First-principles data

With LAK ΔSCF on r²SCAN geometries, we obtain for a Ga atom (neighbours O at 1.86, 1.90, 1.94, 2.07 and 2.08 Å; nearest metal Ga at 3.15 Å) in amorphous ternary oxide containing indium and gallium in a mole ratio of 2 to 1 (defect-free, quenched sample 4) (remark: not checked against measurements; a learned potential made the glass) a core-level Ga 2p binding-energy shift (relative to its element's mean in the defect-free film) of 0.42 eV.

Calculations on V_O in amorphous In-Hf-O (In:Hf = 5:1 at. ratio) (20 sampled sites that can trap electrons, Fermi level at the conduction band minimum) with DFT-r2SCAN (remark: a learned potential made the glass; not checked against measurements) yield a share of sites whose stable charge is +2 of 90 % and a share of sites whose stable charge is 0 of 10 %.